Computed values

Task: estimate the LAK result for B2 ZrCo [Pm-3m].
Answer: m_spin(Zr) 0.36 Bohr magnetons and m_spin(Co) 1.74 Bohr magnetons